First-principles data

At the DFT-PBEsol level, W6SrO18 [P6/mmm, #191] shows an electronic DOS in a window of about ±0.4 eV centered on the Fermi energy of 0.173 states/eV per atom.
At the DFT (LDA) level, Pb6C5Ge [R3, #146] shows an electronic DOS in a window of about ±0.4 eV centered on the Fermi energy of 0.079 states/eV per atom.
At the DFT-PBEsol level, ZnMnMgN3 [Cc, #9] (+2.4% biaxial strain in the (100) plane) shows an electronic DOS in a window of about ±0.4 eV centered on the Fermi energy of 0.253 states/eV per atom, a spin polarization around the Fermi energy of 21.93 % and a highest spin magnetic moment among all atomic sites of 1.746 Bohr magnetons.
According to DFT-PBEsol, Al3Rh2Ir [C2/m, #12] (-3.6% biaxial strain in the (001) plane, other dimensions held) (remark: doubtful: the average over energy may be far from the value at the Fermi level itself, and can even change the other way) has an electronic DOS in a window of about ±0.4 eV centered on the Fermi energy of 0.253 states/eV per atom.